We ran HSE06-D3(BJ)//r2SCAN+rVV10 on the reaction O-Zr(C5H5)(NMe2)2* + H → O-Zr(C5H5)(NMe2)(NMeCH2)* + H2 (hydrogen abstraction by a radical; following O-H* + ZrCp(NMe2)3 → O-Zr(C5H5)(NMe2)2* + HNMe2; the grafted Zr is bonded to one O of the surface) on SiO2(101) (α-cristobalite, 4.9 single silanols/nm²) (1.63 nm² cell) (remark: not checked against measurements) and found that its transition-state energy above the adsorbed reactants is 0.02 eV, its ΔETS (vs. separated reactants) is 0.08 eV, its reverse barrier height measured from the adsorbed product state is 0.70 eV and its effective barrier with desorption included (largest climb from any state to a later one along the reaction path) is 0.08 eV.